Compound & Case & Method & Remark & Result \\
\hline
otherwise Cl-covered Si(001)-2×1 & reaction H2O(g) → OH* + H* (dissociative adsorption) at the two atoms of one dimer (bare Si and bare Si), 2.36 nm² cell & transition-state theory on HSE06-D3(BJ)//r2SCAN+rVV10 with a CCSD(T) cluster correction & r2SCAN+rVV10 missed its lab check on barriers & log10 of the gas-surface reaction rate per available site (s⁻¹) at a reactant partial pressure of 1 Torr and 800 °C 4.8; log10 of the gas-surface reaction rate per available site (s⁻¹) at a reactant partial pressure of 1 Torr and 1000 °C 4.5; log_10 k(400 °C) for barrier crossing by the adsorbed reactant (k in s⁻¹) 9.5; log_10 k(600 °C) for barrier crossing by the adsorbed reactant (k in s⁻¹) 10.3; log_10 k(800 °C) for barrier crossing by the adsorbed reactant (k in s⁻¹) 10.8; log_10 k(1000 °C) for barrier crossing by the adsorbed reactant (k in s⁻¹) 11.2 \\
OH-terminated amorphous SiO$_{2}$ (4.1 OH nm⁻²) & etch step (*O)SiF3 + CF4(g) → *OCF3 + SiF4(g) (CF4 breaking the last Si-O back bond; once the site has reacted with 2 HF), at the Si that starts bonded to F at 1.56, F at 1.57, F at 1.57 and O at 1.60 Å, whose 1.60 Å bond breaks, 1.45 nm² cell & transition-state theory on rev-vdW-DF2//r2SCAN+rVV10 & r2SCAN+rVV10 missed its lab check on barriers; one patch of a glass that a learned potential made; one site of one small amorphous model; the surface is metastable, as it has a lower form & log10 of the forward rate per vacant site (s⁻¹) from the gas at a reactant partial pressure of 1 Torr and 25 °C -40.9; log10 of the forward rate per vacant site (s⁻¹) from the gas at a reactant partial pressure of 1 Torr and 250 °C -22.6; log10 of the forward rate per vacant site (s⁻¹) from the gas at a reactant partial pressure of 1 Torr and 600 °C -12.7; log10 of the forward rate constant (s⁻¹) at 25 °C, starting from the adsorbed reactant -33.3; log10 of the forward rate constant (s⁻¹) at 250 °C, starting from the adsorbed reactant -14.0 \\
clean Ge(001)-2×1 & reaction PH3(g) → PH2* + H* (dissociative adsorption; PH2 goes to the Si atom and H to the Ge atom) at the two atoms of one dimer (bare Ge and bare Si), 2.56 nm² cell & transition-state theory on r2SCAN+rVV10 & this method missed its lab check on barriers & log10 of the rate in s⁻¹ per unoccupied site for gas-phase reactant at 1 Torr crossing the barrier at 500 °C 4.8; base-10 logarithm of the rate constant (s⁻¹) at 300 °C, with the adsorbed state as the initial state 6.2; base-10 logarithm of the rate constant (s⁻¹) at 400 °C, with the adsorbed state as the initial state 7.1; base-10 logarithm of the rate constant (s⁻¹) at 500 °C, with the adsorbed state as the initial state 7.8 \\